Simulation summary

## wurtzite gallium nitride (space group P6_3mc), In–Fe complex (InGa–FeGa), charge 0, spin 5/2, about Cs symmetry, nucleus: Ga with 4 N at 1.94 to 1.95 Å, 3.15 Å from the atom with the most spin, mean of 2 alike
PBEsol on HSE06 geometries results
⁶⁹Ga quadrupole coupling constant: 3.55 MHz
atomic spin population (Voronoi partitioning): 0.013 electrons